DFT results

- SiFI3* on Si-terminated C54-TiSi2(111): rev-vdW-DF2 shortest I-Ti distance (adsorbate I, surface Ti) 3.14 Å, internal F-Si bond length of the adsorbate 1.60 Å, maximum Si–I bond distance in the adsorbate 2.52 Å